First-principles data

[DFT-r2SCAN] monoclinic Ru2RhPt6 (C2/m, no. 12): average interband ε₂ between 800 and 2500 nm = 102
[DFT-HSE06] monoclinic YNi2PaO6 (P21/c, no. 14): theoretical energy gap = 4.22 eV
[DFT-r2SCAN] TiPd2Zn (Fm-3m): number of electrons in occupied 3d states per Ti atom = 2.8, titanium 3d band centre (filled states only, Fermi level at zero) = -2.37 eV, number of electrons in occupied 4d states per Pd atom = 9.3, palladium 4d band centre (filled states only, Fermi level at zero) = -3.74 eV, number of electrons in occupied 3d states per Zn atom = 10, zinc 3d band centre (filled states only, Fermi level at zero) = -7.37 eV
[r²SCAN+U] monoclinic Co8O2(AsO6)(AsO4)2 (C2/m, no. 12): second-order elastic constant C44 = 53.1 GPa, second-order elastic constant C55 = 68.8 GPa, second-order elastic constant C66 = 60.4 GPa, second-order elastic constant C15 = 22.3 GPa, second-order elastic constant C25 = -6.9 GPa, second-order elastic constant C35 = 0.4 GPa
[DFT-r2SCAN] La4RuPd3 (Pmm2): heat of formation = -0.69 eV/atom
[DFT-HSE06] tetragonal Cu2MgSnS4 (copper magnesium tin sulfide) (I-42m, no. 121): theoretical smallest direct gap = 1.48 eV, bandgap calculated with spin–orbit coupling (SOC) = 1.47 eV, theoretical Eg^dir (with SOC) = 1.47 eV; vs measured: band gap = 1.6 eV
[DFT-r2SCAN] ErFe2B2 (I4/mmm): Er 5d contribution to N(EF) in states per eV per Er atom = 0.29, Fe 3d contribution to N(EF) in states per eV per Fe atom = 0.35, B 2p contribution to N(EF) in states per eV per B atom = 0.18
[DFT-HSE06] EuBr3·6H2O (P2/c): theoretical energy gap = 2.18 eV